GFN1-xTB (tight binding) gives Si (space group Ia-3) (-1.2% uniaxial strain along [111]) a strain energy per atom of 0.913 meV/atom and an applied uniaxial stress (σ > 0 for tension) of -1.155 GPa.